pristine Au(111), ordered monolayer of the carboxylic acid C12H22O2 (R-COOH → RCOO* + ½ H2, R = undec-10-enyl), surface density 5.49 molecules per nm², 2 in each cell
functional: r2SCAN+rVV10 on rev-vdW-DF2 geometries
remark: this kind of calculation missed its lab check; such changes were mostly too negative; without the herringbone reconstruction
change in work function on coating: -0.49 eV

bare CoSi2(111), ending in a Si-Co-Si trilayer, ordered monolayer of the phosphonic acid C6H7O3P (R-PO(OH)2 → RPO3H* + ½ H2, R = phenyl), surface density 3.28 molecules per nm², 2 in each cell
functional: r2SCAN+rVV10 on rev-vdW-DF2 geometries
remark: this kind of calculation missed its lab check; such changes were mostly too negative; a proton has passed between the heads, so the equation gives their average form
change in work function on coating: -1.69 eV

bare monoclinic HfO2(-111), ordered monolayer of the thiol C6HF5S (R-SH → RS* + H*, R = pentafluorophenyl, H* on a surface anion), 3.44 molecules per nm², 3 per cell
functional: BEEF-vdW on rev-vdW-DF2 geometries
remark: this kind of calculation missed its lab check; such changes were mostly too negative; protons moved, so the layer isn't quite the equation's product
change in work function on coating (the step in the vacuum level, with no band bending): 0.56 eV

clean NiAl(110) surface, ordered monolayer of the phosphonic acid C11H26NO3P (R-PO(OH)2 → RPO3H* + ½ H2, R = 11-aminoundecyl), surface density 3.46 molecules per nm², 2 in each cell
functional: optB88-vdW on rev-vdW-DF2 geometries
remark: this kind of calculation missed its lab check; such changes were mostly too negative; noisy by about 0.05 eV
change in work function on coating: -1.84 eV

bare tetragonal SrTiO3(001), SrO-ended, ordered monolayer of the thiol C6H6S (R-SH → RS* + H*, R = phenyl, H* on a surface anion), 2.2 molecules per nm², 2 per cell
functional: optB88-vdW on rev-vdW-DF2 geometries
remark: this kind of calculation missed its lab check; such changes were mostly too negative
change in work function on coating (the step in the vacuum level, with no band bending): 2.32 eV

pristine Cu(110), ordered monolayer of the amine C4H11N (R-NH2 → RNH2*, R = butyl), surface density 5.58 molecules per nm², 1 in each cell
functional: r2SCAN+rVV10 on rev-vdW-DF2 geometries
remark: this kind of calculation missed its lab check; such changes were mostly too negative; a thicker slab binds a little more weakly
change in work function on coating: -2.75 eV

adsorbate-free rutile-type SnO2(110), ordered monolayer of the thiol C11H25NS (R-SH → RS* + H*, R = 11-aminoundecyl, H* on a surface anion), surface density 2.33 molecules per nm², 1 in each cell
functional: optB88-vdW on rev-vdW-DF2 geometries
remark: this kind of calculation missed its lab check; sensitive to the slab's thickness; such changes were mostly too negative
change in work function on coating (the step in the vacuum level, with no band bending): -1.83 eV

unmodified ZrO2(-111) in the monoclinic phase, ordered monolayer of the thiol C11H22S (R-SH → RS* + H*, R = undec-10-enyl, H* on a surface anion), surface density 2.25 molecules per nm², 1 in each cell
functional: rev-vdW-DF2
remark: this kind of calculation missed its lab check; such changes were mostly too negative
change in work function on coating (the step in the vacuum level, with no band bending): -0.67 eV

adsorbate-free rutile-type GeO2(110), ordered monolayer of the thiol C6H6S (R-SH → RS* + H*, R = phenyl, H* on a surface anion), surface density 3.74 molecules per nm², 2 in each cell
functional: BEEF-vdW on rev-vdW-DF2 geometries
remark: this kind of calculation missed its lab check; sensitive to the slab's thickness; such changes were mostly too negative
change in work function on coating (the step in the vacuum level, with no band bending): -1.83 eV

pristine Ta(110), ordered monolayer of the thiol C11H24S (R-SH → RS* + ½ H2, R = undecyl), surface density 5.21 molecules per nm², 2 in each cell
functional: BEEF-vdW on rev-vdW-DF2 geometries
remark: this kind of calculation missed its lab check; such changes were mostly too negative
change in work function on coating: -2.42 eV

diamond(111) with complete H termination of the top C atoms, one H each, ordered monolayer of the alkene C12H7F17 (C-H* + R-CH=CH2 → C-CH2CH2R*, R = 1H,1H,2H,2H-perfluorodecyl), surface density 2.61 molecules per nm², 1 in each cell
functional: BEEF-vdW on rev-vdW-DF2 geometries
remark: this kind of calculation missed its lab check; such changes were mostly too negative
change in work function on coating (the step in the vacuum level, with no band bending): 0.30 eV

clean AlN(10-10) surface, ordered monolayer of the alcohol C8H18O (R-OH → RO* + H*, R = octyl, H* on a surface anion), surface density 4.32 molecules per nm², 2 in each cell
functional: BEEF-vdW on rev-vdW-DF2 geometries
remark: this kind of calculation missed its lab check; such changes were mostly too negative
change in work function on coating (the step in the vacuum level, with no band bending): -0.04 eV